DFT results

| formula | space group | case | theory | remark | result |
|---|---|---|---|---|---|
| third intermediate in the aqueous cleavage of the Ta-O bond of TaO(OH)2-OTaO(OH)2 (a cluster model of Ta2O5) by HO2⁻ (keeping its O-O bond) | - | 3 further explicit waters, etchant at 1 mol/L, a path on which the metal first binds the new group; at this point: with the bond whole and a new group other than water on the metal | B3LYP-D4/C-PCM | - | d(Ta–O) for the bond to the leaving group 1.934 Å |
| RuSi | Pm-3m | interstitial Mn | optB86b-vdW on r2SCAN geometries | not checked against measurements; it pushes an atom of Si off its site | dissolution energy of Mn, referenced to bulk Mn 5.71 eV |
| monoclinic zirconium oxide | P2₁/c | oxygen interstitial complexed with a hafnium-for-zirconium substitution, charge +1, spin 1/2, about C1 symmetry, nucleus: Zr with 7 O at 2.07 to 2.27 Å, 3.23 Å from the atom with the most spin | r2SCAN on HSE06 geometries | this charge is never the stable one | quadrupole interaction constant eQV_zz/h for zirconium-91 -14.4 MHz; net unpaired spin inside the atomic Voronoi polyhedron -0.002 electrons |
| zinc-blende CdTe | F-43m | Ni on Cd's site, net spin 2 μB at charge 0 and 1 μB at charge -1 | r2SCAN | such barriers missed their lab check, and real ones can be far lower | classical e⁻ capture barrier (CCD curve crossing, q_initial = 0) 0.00 eV; ΔE_b for e⁻ capture (Marcus), initial charge state 0 0.00 eV; hole capture barrier from Marcus theory (initial charge state -1) 1.16 eV |
| bare, unpassivated (110) InP | - | surface In atom (bonded to 3 P, and to Cl of the adsorbate; 0.3 Å below the adsorbate-free surface's top heavy atom) beside reacted SiHCl3 (split into Cl2HSi (on P) and Cl (on In)), adsorption density 0.68 nm⁻² | PBEsol ΔSCF on r2SCAN+rVV10 geometries | its lab check passed, but had no case like this; other products may be lower | binding energy offset of the indium 3d5/2 photoemission peak from the substrate's own peak 0.09 eV |
| sphalerite-type GaN with Zn and Ge occupying 8.33% and 8.33% of the cation sublattice, respectively | - | stress-free, Ga₄₀Zn₄Ge₄N₄₈ SQS supercell, one configuration | r2SCAN | not checked against measurements | unit-cell edge length a 4.501 Å |
| 2H-MoS2 | P63/mmc | N on S's site next to Ta on Mo's site, 2H polytype, at the measured lattice, charge -1, Cs symmetry | RPBE | - | mean N–Mo distance (defect N to 2 Mo neighbours) 2.019 Å |
| a-In₂O₃ | - | In atom (with a share of the trapped electrons; neighbours O at 2.21, 2.23, 2.26, 2.26 and 2.53 Å; nearest metal In at 3.12 Å; 1.76 Å from the defect) at an O vacancy (charge 0; the missing O was bonded to 4 In; nearest metals In at 1.8 Å, In at 1.9 Å, In at 2.2 Å, In at 2.9 Å and In at 3.5 Å) | HSE06 ΔSCF on r2SCAN geometries | not checked against measurements; a learned potential made the glass; it may ionize in a larger cell | In 3d binding energy relative to the average for indium in the defect-free film -0.21 eV |
| Hf(MeCp)2(NH3) adsorbed on Hf/N-terminated HfN(100) | - | - | rev-vdW-DF2 | some starts fell apart, so it may be short-lived | adsorbate net charge from Bader charge analysis -0.81 e; adsorbate-induced work function change, one adsorbate per 1.54 nm² -0.35 eV; highest unscaled harmonic adsorbate frequency ω_max 3391 1/cm |
| reactant complex of the gas-phase ligand exchange Ti(CH3)2Cp2 + AlH3 → TiH(CH3)2Cp + AlH2Cp | - | spin multiplicity 1 | ωB97X-D3(BJ) | - | relative entropy at 298 K and 1 bar (vs. separated reactants) -167.9 J/(mol K); length of the additional Ti-Al bond between the two reactants 3.26 Å; Mayer bond order of the extra titanium–aluminum bond connecting the two reactant fragments 0.16; length of the additional C-Al bond between the two reactants 2.19 Å; Mayer bond order of the extra carbon–aluminum bond connecting the two reactant fragments 0.47; q_Hirshfeld (first reactant fragment) 0.32 e |
| interstitial C near the interface of HfO2/SiO2 on Si(001) (model 2) | - | 0.1 Å into the amorphous SiO2 from interface 3, the second interface of SiO2 with HfO2, bonded to 2 O + 1 Si at charge +2, bonded to 1 Hf + 1 O + 1 Si at charge -1 | HSE06 | one site in one model; includes a wider rearrangement of the stack; this method missed its lab check | energy of the 0/-1 charge transition level above the valence-band maximum of silicon 1.13 eV; trap level depth E_c − E_t for the 0/-1 transition, relative to E_c of silicon 0.00 eV; (0/-1) charge transition level above the VBM of amorphous HfO₂ 3.87 eV; separation between the amorphous HfO₂ conduction-band edge and the 0/-1 trap level, E_C − E_t 1.68 eV; (0/-1) charge transition level above the VBM of amorphous SiO₂ 4.71 eV; separation between the amorphous SiO₂ conduction-band edge and the 0/-1 trap level, E_C − E_t 2.76 eV |
| Cd-doped rocksalt ZnS with 50% of the cation sites substituted | - | stress-free, Zn₂₄Cd₂₄S₄₈ SQS supercell, one configuration | r2SCAN+rVV10 | - | average QTAIM atomic charge of Zn 0.99 e; average QTAIM atomic charge of Cd 1.00 e; average QTAIM atomic charge of S -1.00 e |